Simulation summary

Crystal	Symmetry	Theory	Remark	Energy of mixing from CaBi and PtBi in the P63/mmc structure [meV/atom]
Ca2PtBi3	R32	BEEF-vdW	doubtful: the cell and its end members may not have kept one structure	76.20